Within r2SCAN-D4//rev-vdW-DF2, solid Hf(C7H7)(C5H5) (C7H7 has SMILES C1=CC=C[CH-]C=C1) (molecular crystal, space group Pnma, 4 formula units per primitive cell, hypothetical packing copied from the Zr analogue) (remark: the same calculation in rev-vdW-DF2 missed its lab check on differences between like compounds) is found to have a static sublimation energy (no vibrations) of 95.7 kJ/mol, a sublimation enthalpy at 298 K of 89.6 kJ/mol and a D4 dispersion part of the static sublimation energy of 52.2 kJ/mol.
Within r2SCAN-D4//rev-vdW-DF2, the sublimation 1/2 Cu2(iPr-guan)2(s) → CuC9H20N3(g) (molecular solid, SG C2221, 2 f.u./primitive cell) (remark: the same calculation in rev-vdW-DF2 missed its lab check on differences between like compounds) is found to have a static sublimation energy (no vibrations) of 300.9 kJ/mol and a sublimation enthalpy at 298 K of 294.2 kJ/mol.
Within PBE0-D4//rev-vdW-DF2, solid SbF3 (molecular crystal, space group Ama2, 2 formula units per primitive cell) (remark: the same calculation in rev-vdW-DF2 missed its lab check on differences between like compounds; the crystal's bond lengths may be wrong, to judge by measurements) is found to have a static sublimation energy (no vibrations) of 112.7 kJ/mol, a sublimation enthalpy at 298 K of 109.2 kJ/mol and a D4 dispersion part of the static sublimation energy of 48.5 kJ/mol.
Within r2SCAN+rVV10//rev-vdW-DF2, the sublimation 1/2 Zn2(C9H18NS2)4(s) → ZnC18H36N2S4(g) (C9H18NS2 has SMILES CCCCN(CCCC)C(=S)[S-]) (disordered molecular crystal modeled as ordered, space group P21/c, 4 formula units in the primitive cell) (remark: the same calculation in rev-vdW-DF2 missed its lab check on differences between like compounds) is found to have a static sublimation energy (no vibrations) of 192.3 kJ/mol and a sublimation enthalpy at 298 K (estimated as the static energy minus 2RT) of 187.3 kJ/mol.